Computed values

According to r2SCAN, GeSi2O2 in No. 4 has a magnetic moment of 0.00 Bohr magnetons per atom. At the r2SCAN+rVV10 level, La2MgS4 in No. 122 shows a magnetic moment of 0.00 Bohr magnetons per atom. At the r2SCAN+rVV10 level, LaNbS4 in No. 7 shows a magnetic moment of 0.00 Bohr magnetons per atom. According to r2SCAN+rVV10, LaRuZn2 in No. 63 has a magnetic moment of 0.00 Bohr magnetons per atom.